{"compound": "WS2", "space_group": "P63/mmc", "system": "+2.4% uniaxial strain along [11-20]", "method": "B3PW91", "computed band gap [eV]": 1.8, "observed": "unstrained WS2 (P63/mmc): band gap 1.35 eV (indirect, bulk)"}
{"compound": "Li7Au2N3", "space_group": "R-3m, No. 166", "method": "DFT-HSE06", "computed band gap [eV]": 1.1}
{"compound": "Tl3SbI6", "space_group": "Fm-3m, No. 225", "system": "under an applied pressure of 6 GPa", "method": "HSEsol", "computed band gap [eV]": 0.0}
{"compound": "ordered Cd0.5Zn0.5WO4", "space_group": "P2, No. 3", "method": "DFT-PBE", "computed band gap [eV]": 3.0}
{"compound": "cubic perovskite KNiF3", "method": "PBE0", "remark": "not the ground state", "computed band gap [eV]": 6.0, "observed": "band gap 6.2 eV (cubic perovskite, approximate value)"}
{"compound": "cubic BaTiO3", "space_group": "Pm-3m, No. 221", "method": "DFT-HSE06", "computed band gap [eV]": 3.1, "observed": "band gap 3.41 eV (thermal gap from high-temperature equilibrium conductivity (above 600 C), conductivity minimum vs PO2)"}
{"compound": "Rb2HgF4", "space_group": "I4/mmm, No. 139", "system": "under an applied pressure of 0.5 GPa", "method": "HSE06@PBE", "computed band gap [eV]": 3.6}
{"compound": "ZrSnSe3Te", "system": "sheet, under an in-plane biaxial strain of +1.5%", "method": "DFT-PBEsol", "computed band gap [eV]": 0.0}
{"compound": "ordered Zr0.25Ti0.75O2", "space_group": "C2/m, No. 12", "method": "GW (G0W0@PBE)", "computed band gap [eV]": 3.4}
{"compound": "InSb5Al2N8", "space_group": "I-4m2", "method": "DFT-r2SCAN", "computed band gap [eV]": 0.0}
{"compound": "Pb3HfZr2O9", "space_group": "Cmmm, No. 65", "method": "DFT-PBE", "computed band gap [eV]": 2.3}
{"compound": "HfSiO4", "space_group": "I41md, No. 109", "method": "DFT-PBE", "computed band gap [eV]": 3.2, "observed": "HfSiO4 (amorphous): band gap 6.0 eV"}